ordered Cd$_{0.25}$Zn$_{0.75}$Se$_{0.25}$Te$_{0.75}$ (P3m1) (at 4.5 GPa) was studied in DFT (r2SCAN) (remark: without LO-TO splitting), where its highest zone-center phonon frequency equals 220 cm-1.
YGa$_{2}$Al$_{3}$N$_{6}$ (Cm) was studied in PET-OMat-S (machine-learned potential) (remark: without LO-TO splitting), where its highest zone-center phonon frequency equals 728 cm-1.
ordered Sc$_{0.75}$In$_{0.25}$N (Pmmm) was studied in DFT (PBE) (remark: without LO-TO splitting), where its highest zone-center phonon frequency equals 578 cm-1.
Zr$_{2}$CSe MAX phase was studied in SevenNet-0 (machine-learned potential) (remark: without LO-TO splitting), where its highest zone-center phonon frequency equals 415 cm-1.
Within PET-OMat-S (machine-learned potential), MnRuPt$_{2}$Ni$_{4}$ (Pmm2) (remark: without LO-TO splitting) is found to have a highest zone-center phonon frequency of 246 cm-1.
Within MACE-MPA-0 (machine-learned potential), Ba$_{3}$ZnP$_{2}$Se (P4/mmm) (remark: without LO-TO splitting) is found to have a highest zone-center phonon frequency of 416 cm-1.
Within SevenNet-0 (machine-learned potential), CoRuGeSi (Pmn2$_{1}$) (remark: without LO-TO splitting) is found to have a highest zone-center phonon frequency of 340 cm-1.
Within EAM (force field), Al2Ni (P-3m1) (remark: doubtful: it relaxed to a cell whose proportions differ from the given one's by over 8%; without LO-TO splitting) is found to have a highest zone-center phonon frequency of 274 cm-1.